DFT results

ilmenite (TiFeO3) by DFT-r2SCAN => calculated band gap 0.08 eV
titanium aluminum boride Ti2AlB2 (P63/mmc) by DFT-r2SCAN => net magnetization 0.00 μB/atom
Li5H4F (R3m) by r²SCAN, of the electrons alone, at long wavelengths => refr. index 1.649, birefringence 0.018
Na4C2N4H2(CN2) (C2) by DFT-r2SCAN (remark: without LO-TO splitting) => highest optical phonon frequency at Γ 3320 cm⁻¹
GaMgLiTeO6 (R3) by DFT-HSE06 => E_form -1.79 eV atom⁻¹
bismuth zinc oxide Bi2ZnO4 (I222) by DFT-r2SCAN => volume 16.3 Å3/atom
LuHSe (P-6m2) by DFT-HSE06 => calculated direct gap E_g^dir 2.72 eV
thallium barium tantalum oxide TlBa2TaO6 (R-3) by DFT-r2SCAN => m_e* 0.38 mₑ